[NbOBr(OH)2(H2O)2] dissolved in water, octahedral, S = 0 / B3LYP-D4/C-PCM with 12 explicit outer waters / ⟨d(Nb–Br)⟩: 2.733 angstrom / average Nb=O bond length: 1.741 angstrom / ⟨r(Nb–O_OH)⟩: 1.926 angstrom / mean Nb–O(water) bond distance: 2.308 angstrom / number of hydrogen bonds donated to outer-sphere water molecules: 6 / number of solute–outer water hydrogen bonds with the solute as acceptor: 4